When monoclinic NaSn2 in C2/m, #12 is calculated with r²SCAN shifted to the HSE06 gap, the calculated onset above band gap is 0.35 eV, the onset of direct absorption at 10 per μm is 0.73 eV, the direct absorption at 589 nm is 73 per μm and the efficiency of an ideal solar cell 0.5 μm thick by direct absorption is 0.5 %.
When cubic AuZr2S4 in Fd-3m, #227 is calculated with r2SCAN, the permittivity at 633 nm (ε1) is 13 and the permittivity at 633 nm (ε2) is 7.2.
When cubic CoTeSe in P213, #198 is calculated with r2SCAN, the elastic constant (C11) is 142 GPa, the elastic constant (C12) is 41.9 GPa and the elastic constant (C44) is 51.1 GPa.
We ran r2SCAN on tetragonal V4CoIr3 in I4/mmm, #139 and found that its quadrupole coupling size (Co) is 14.9 MHz and its highest NQR line (Co) is 3.13 MHz.
When HfTaW14 in Cmmm is calculated with r2SCAN, the permittivity at 633 nm (ε1) is -1.7 and the permittivity at 633 nm (ε2) is 25.
When cubic SrFeGa3 in Pm-3m, #221 is calculated with r2SCAN, the shear modulus is 35.4 GPa, the Young's modulus is 90.1 GPa, the Poisson ratio is 0.27, the density is 5.81 g/cm³, the hydrostatic bulk modulus is 66.5 GPa and the universal anisotropy index is 4.0.
We ran r2SCAN on orthorhombic Mg3MnPt4 in Pmma, #51 and found that its sizes of spin moments (with spin-orbit coupling, Mn) is 4.07 μB.
We ran r²SCAN+rVV10 on NaAsBr4 in C2/c and found that its hole mass (along b) is 1.1 m_e, its hole mass (at 14° from c) is 1.7 m_e and its hole mass (at 14° from the normal to the bc plane) is 5.6 m_e.
When fcc Ir in Fm-3m, #225 is calculated with r2SCAN, the colour CIELAB (L*) is 89, the colour CIELAB (a*) is 1, the colour CIELAB (b*) is -1 and the colour CIELAB (C*) is 1.
We ran r2SCAN on monoclinic BaSr3N2H2 in Cm, #8 and found that its field gradient Vzz (Ba) is -4.57 ×10²¹ V/m², its field gradient's asymmetry (Ba) is 0.09, its quadrupole coupling size (Ba) is 26.1 MHz and its highest NQR line (Ba) is 13.1 MHz.
We ran r2SCAN on tetragonal LiAmTiO4 in P4/nmm, #129 and found that its volume is 12 Å³ per atom.
When orthorhombic Mn2OF3 in Amm2, #38 is calculated with r²SCAN+U, the volume is 12 Å³ per atom.
We ran r²SCAN+rVV10 shifted to the HSE06 gap on triclinic MgIn2Se4 in P-1, #2 and found that its refractive index at 589 nm (at 14° from a) is 2.76, its refractive index at 589 nm (at 14° from b) is 2.79 and its refractive index at 589 nm (nearly perpendicular to the ab plane) is 2.94.
When C7H14CuN4S2 in P21 is calculated with r²SCAN+rVV10, the volume is 10 Å³ per atom.
We ran r2SCAN on hexagonal TiTaGeC in P63mc, #186 and found that its interband ε2 (3 eV) is 14 and its interband ε2 (5 eV) is 12.
We ran r2SCAN on Mg3PdIn2 in Cmmm and found that its reflectance (450 nm) is 77 %, its reflectance (550 nm) is 82 %, its reflectance (633 nm) is 81 % and its reflectance (650 nm) is 81 %.